Simulation summary

formula; space group; case; functional; remark; result
(101)-oriented Bi₂O₂Se surface; I4/mmm, no. 139; 3.7 Å slab; PBEsol; -; electron affinity χ 3.45 eV
In3AlN4; P3m1; (11-20) surface, 3.4 Å film; PBE; doubtful: it includes the strain energy of another functional's geometry; surface energy per unit area 1.08 J/m^2
Bi₂Sb₄Te₉; C2/m, no. 12; -; PET-OMat-S+D3(BJ) (machine-learned potential); -; heat of formation -0.16 eV per atom
AlGa₂P₃; Cm, no. 8; neutral vacant gallium site (Va_Ga), cell size N_atoms = 30; LDA; doubtful: the moment doesn't fit the electron count, so bands are partly filled on this k-mesh; "total magnetic moment per cell 1.361 μB; highest spin moment of any atom 0.339 μB"